Simulation summary

dried a-SiO<sub>2</sub> with strained, exposed Si atoms and 1.4 free OH groups per nm², C atom (bonded to 3 H and O; C-O 1.44 Å; one of 2 alike) of intact adsorbed SiPh(OMe)3, 0.69 nm⁻² coverage; HSE06 ΔSCF on r2SCAN+rVV10 geometries (remark: not checked against measurements; one small patch, and a learned potential made the glass; the surface is metastable, as it has a lower form; at best metastable, as a reacted form is lower); C 1s CLS relative to the C bound to 3 H and O in gas-phase phenyltrimethoxysilane 0.21 eV